- ordered Ba1.5Sr0.5PbS4 [C2, no. 5]: PET-OMat-S (machine-learned potential) (remark: without LO-TO splitting) highest-frequency Γ mode without LO–TO splitting 292 cm^-1
- MnTiTe4 [P-3m1, no. 164], 2 GPa: r2SCAN theoretical E_gap 0.00 eV
- Ti2VHfS8 [P3m1, no. 156], at the lattice parameters of HfZrTi2S8: rVV10 (remark: without LO-TO splitting) highest-frequency Γ mode without LO–TO splitting 332 cm^-1
- ordered Mo0.75W0.25O3 [P1, no. 1]: HSE06 theoretical E_gap 2.84 eV
- CoCaLiH6 [F-43m, no. 216], biaxially strained by +2% in the (110) plane: HSE06 theoretical minimum direct band gap 4.490 eV
- TaRbSCl4 [C2, no. 5]: PET-OMAD-S (machine-learned potential) atomic volume 27.2 Å^3/atom
- Ni4PtPdFe2B4 [Amm2, no. 38]: WC theoretical E_gap 0.00 eV
- ZnO: TASK theoretical E_gap 2.05 eV; vs lab value: band gap = 3.2 eV (bulk)
- Cs3SO4F [P-43m]: vdW-DF2 bulk modulus B0 33 GPa
- Ga2V5ZrN2 [Amm2, no. 38]: r2SCAN (remark: without LO-TO splitting) highest-frequency Γ mode without LO–TO splitting 612 cm^-1
- Co2B [I4/mcm], -0.8% biaxial strain in the (001) plane: PBEsol (remark: without LO-TO splitting) highest-frequency Γ mode without LO–TO splitting 539 cm^-1
- Ni2LuB2C [I4/mmm, no. 139], +1% [001] uniaxial strain: LDA density of states within about 0.2 eV of the Fermi energy 0.497 states/eV per atom, energy relative to the unstrained structure 0.700 meV atom⁻¹, uniaxial stress (tension positive) 2.690 GPa